Computed values

## wurtzite GaN with Gd on 4.17% of the cation sites, stress-free, one quasi-random Ga46Gd2N48 cell
PBEsol results
remark: the same calculation in HSE06 missed its lab check; 4f levels left out
calculated band gap (counting any defect levels): 1.90 eV